DFT results

scandium carbodiimide (#12), mobile electrons by r²SCAN + SOC -> highest power factor normalised by the relaxation time at 300 K 14 ×10¹⁰ W/(m K² s), highest power factor normalised by the relaxation time at 600 K 27 ×10¹⁰ W/(m K² s), highest power factor normalised by the relaxation time at 900 K 38 ×10¹⁰ W/(m K² s)
BaSrAg2S2F2 (#99), mobile holes (h⁺) by HSE06 + SOC -> Seebeck coefficient S at T = 900 K and doping concentration 1e+18 cm⁻³ 732 μV K⁻¹, Seebeck coefficient S at T = 900 K and doping concentration 1e+19 cm⁻³ 534 μV K⁻¹, Seebeck coefficient S at T = 900 K and doping concentration 1e+20 cm⁻³ 335 μV K⁻¹, Seebeck coefficient S at T = 900 K and doping concentration 1e+21 cm⁻³ 140 μV K⁻¹
NaVSi2O6 (#15) by r²SCAN+U -> total magnetic moment per atom 0.0 μB/atom
hexagonal barium titanium selenide by HSE06 + SOC -> undoped electrical conductivity over relaxation time along the a axis at 300 K 2.5 ×10¹⁸ per Ω m s, undoped electrical conductivity over relaxation time along the a axis at 600 K 6.7 ×10¹⁸ per Ω m s, undoped electrical conductivity over relaxation time along the a axis at 900 K 11 ×10¹⁸ per Ω m s, undoped electrical conductivity over relaxation time along the c axis at 300 K 5.3 ×10¹⁸ per Ω m s, undoped electrical conductivity over relaxation time along the c axis at 600 K 15 ×10¹⁸ per Ω m s, undoped electrical conductivity over relaxation time along the c axis at 900 K 29 ×10¹⁸ per Ω m s
Ba3Hf2O5S2 (#139), at 600 K by DFT-r2SCAN -> median mean free path Λ of thermal energy carriers 8.5 nm, median group velocity of heat-carrying phonons 2.4 km s⁻¹, median phonon lifetime (heat-carrying modes) 3.3 ps
CaAgRuF6 (P42nm) by DFT-r2SCAN (remark: has imaginary modes; without LO-TO splitting) -> highest Γ-point phonon frequency 545 cm-1
RhIn3 (P42/mnm), at 300 K by DFT-r2SCAN -> frequency at 50% cumulative lattice thermal conductivity 40 cm-1, frequency at 90% cumulative lattice thermal conductivity 155 cm-1
α-gallium oxide (#167) by DFT-r2SCAN -> bandgap at 300 K computed with the r²SCAN functional 2.91 eV; vs measured: band gap = 5.1 eV (α, corundum)
Sr2MgSb2 (#36) by r²SCAN and r²SCAN+rVV10 -> largest component of the Pockels tensor 1.90 pm/V, maximum n³r 44.5 pm/V, largest electro-optic n³r normalised to the permittivity along the field 3.11 pm/V
ZrSeS (#11) by r²SCAN+rVV10 (remark: without LO-TO splitting) -> highest Γ-point phonon frequency 316 cm-1
BaCuV2O7 (#62) by DFT-r2SCAN -> vibrational free energy F_vib at T = 50 K 69 meV atom⁻¹, vibrational free energy F_vib at T = 100 K 67 meV atom⁻¹, vibrational free energy F_vib at T = 200 K 56 meV atom⁻¹, vibrational free energy F_vib at T = 298 K 37 meV atom⁻¹, vibrational free energy F_vib at T = 600 K -56 meV atom⁻¹, vibrational free energy F_vib at T = 1000 K -234 meV atom⁻¹
BaSr2GaO4F (#140) by DFT-r2SCAN -> mean force-constant self-term for Ba 95 N/m, mean force-constant self-term for Sr 134 N/m, mean force-constant self-term for Ga 367 N/m, mean force-constant self-term for O 155 N/m, mean force-constant self-term for F 71 N/m